formula & case & functional & remark & result \\
\hline
O vacancy with added N near the amorphous HfO2/amorphous InGa3Zn2O8 interface & 2.0 angstroms inside the HfO2 (amorphous) from interface 1 & HSE06 & one site in one model; one charge is only metastable; includes a wider rearrangement of the stack; this method missed its lab check & ε(+4/+3) − E_VBM, a-InGa3Zn2O8 3.08 eV; ε(+3/+2) − E_VBM, a-InGa3Zn2O8 3.36 eV; ε(+1/0) − E_VBM, a-InGa3Zn2O8 3.21 eV \\
RhCl(PF3) adsorption on Si-terminated MnP-type RhSi(011), axes ordered b < a < c & - & rev-vdW-DF2 & this method missed its lab check & energy of formation from Rh(s), HCl(g), HF(g), PH3(g) and H2(g) -3.79 eV \\
the aqueous cleavage of the Hf-O bond of Hf(OH)3-OZr(OH)3 (a cluster model of doped or mixed HfO2) by H2O2 (keeping its O-O bond) & 3 further explicit waters, etchant at 1 mol/L, a path on which the metal first binds the new group & ωB97M-V/C-PCM//B3LYP-D4 & this method missed its lab check; includes the metal's uptake of water; the metal may hold too few waters; forms with a further bridge, which can be much lower, were left out & Gibbs free energy at 25 °C of the 3rd intermediate (bond uncleaved, newly coordinated non-aqua ligand on the metal) minus that of the isolated reactants -116.3 kJ/mol; relative Gibbs energy of TS4 (2 H transfers, 25 °C, separated reactants taken as zero) -62.7 kJ/mol; Gibbs energy of the fourth intermediate relative to the separated reactants (with the bond whole and a new group other than water on the metal, 25 °C) -60.5 kJ/mol; relative free energy ΔG of the Hf–O bond-breaking transition state TS5 at 25 °C (separated reactants taken as zero) -56.5 kJ/mol; ΔG(separated reactants → product complex) at 25 °C -84.9 kJ/mol \\
InGaZnO4 (amorphous) & Ga atom (bonded to 4 O; 3.94 Å from the defect) at interstitial H (charge -1; as H on metal; nearest metals Zn at 1.7 Å, Ga at 1.9 Å, In at 3.0 Å, In at 3.3 Å and Zn at 3.4 Å) & r2SCAN & such values missed their lab check; a learned potential made the glass; usually not the lowest form at this charge; the sign means little, as η is near 1 & NQCC C_Q for Ga-71 -14.3 MHz; EFG asymmetry parameter η 1 \\
P21/c ZrO2 co-doped with 12.5% Gd and 6.25% Ge on the cation sublattice, charge-compensated by vacancies on 3.12% of O sites & unstressed, disorder represented by a single Zr26Gd4Ge2O62 quasirandom cell & LDA & not checked against measurements & shortest lattice parameter of the pseudocubic cell 5.117 Å; median of the three pseudocubic lattice parameters 5.153 Å; long-axis lattice parameter of the pseudocubic cell 5.317 Å \\
decomposition of surface-bound CHCHCHCCH to surface-bound CHCCHCHC and hydrogen adatom on Ru(10-11) & - & harmonic transition-state theory on RPBE//rev-vdW-DF2 & - & log10 k_fwd (s⁻¹) at 200 °C 10.4; log10 k_fwd (s⁻¹) at 300 °C 11.0; log10 k_fwd (s⁻¹) at 400 °C 11.4; base-10 logarithm of the per-site reverse rate constant in s⁻¹ at 300 °C and unit coverages 6.6 \\
Ag_Si in NiSi2(111) (Si termination, depth 4.6 Å) & - & rev-vdW-DF2 & - & Δz of Ag from the topmost clean-surface atoms (positive outward) -4.60 Å; distance of Ag from the ideal lattice position 0.02 Å; distance from the silver atom to its nearest nickel neighbor 2.51 Å; distance from the silver atom to its nearest silicon neighbor 2.67 Å; atoms-in-molecules (AIM) charge of silver -0.20 e; maximum host-atom displacement Δr_max 0.20 Å \\
gaseous Rh(acac)(C2H4)2 & name: (acetylacetonato)bis(ethylene)rhodium & ωB97M-V//ωB97X-D3(BJ) & - & Rh 4d character of the orbital vacated on vertical ionization 86 %; O 2p character of the orbital vacated on vertical ionization 5 %; Rh 5s character of the orbital vacated on vertical ionization 4 %; root-mean-square radius of the orbital emptied on vertical ionisation 1.2 Å \\
gaseous MoCl3Br2⁻ & anion of: dibromotrichloromolybdenum & ωB97M-V//ωB97X-D3(BJ) & - & GS spin multiplicity 3 \\
freestanding Hf0.5Zr0.5O2 membrane with (110) faces and 8 cation layers, derived from the polar oIII polymorph (Pca2_1) & polar c axis, alternating Hf and Zr planes, 3 O adsorbed as peroxide on each surface per 37 Å² cell & LDA on r2SCAN+rVV10 geometries & not checked against measurements & surface energy σ (mean of both faces, relative to the crystal and free O2 at 0 K) 1.90 J m-2; ΔE vs. bulk m-phase (P21/c) and free O2 at 0 K 589.7 meV per cation; ΔE_bulk of the parent phase relative to the m-phase (P21/c) 43.9 meV per cation; adsorption energy per O atom as peroxide, relative to the bare film and O2 (negative if favorable) 0.089 eV; absolute vacuum-level difference between the two surfaces 0.35 eV \\
freestanding ZrO2 membrane with (001) faces and 6 cation layers, derived from the polar oIII polymorph (Pca2_1) & 2 NH3 added per 27 Å² cell on each of the two surfaces, polar c axis, (+) and (−) faces those of the as-cut slab & r2SCAN+rVV10 & not checked against measurements; the film left that phase as it relaxed, and what it became depends on the search & mean cation q_Bader (cation layer 1 from the +P face) 2.62 e; mean cation q_Bader (cation layer 2 from the +P face) 2.67 e; mean cation q_Bader (cation layer 3 from the +P face) 2.67 e; mean cation q_Bader (cation layer 4 from the +P face) 2.67 e; mean cation q_Bader (cation layer 5 from the +P face) 2.67 e; mean cation q_Bader (cation layer 6 from the +P face) 2.62 e \\
mono-Cl-terminated Si(100)-(2×1) (one Cl bonded to each dimer atom) & etch step (*Si)SiCl3 + Cl(g) → *Si• + SiCl4(g) (Cl• breaking the last Si-Si back bond; once the site has reacted with 2 Cl2), 1.18 nm² slab cell & RPBE//r2SCAN+rVV10 & not checked against measurements; includes the strain of a crowded layer; without the halogen atom's spin-orbit coupling & adsorption energy of the unreacted molecule (negative = exothermic) -0.14 eV; net reaction energy including product desorption, relative to the separated reactants -5.95 eV \\